Cu (space group Fm-3m), solute Al on the (111) surface, unreconstructed, with the B step (close-packed, with a triangular microfacet), on the vicinal (332) surface with terraces 11.7 Å wide, one Al per 7.6 Å of step, with Al in place of a top-layer Cu atom in the terrace's middle by DFT-PBEsol (remark: converged only to about 0.04 eV) => change in the work function from the clean surface's 0.00 eV
Ru (space group P63/mmc), solute Si on the (0001) surface, unreconstructed, with the B step (close-packed, with a triangular microfacet), on the vicinal (01-19) surface with terraces 10.5 Å wide on average, between A and B steps in turn, one Si per 8.1 Å of step, with Si in place of a top-layer Ru atom in the terrace's middle by DFT-PBEsol (remark: converged only to about 0.04 eV) => change in the work function from the clean surface's -0.02 eV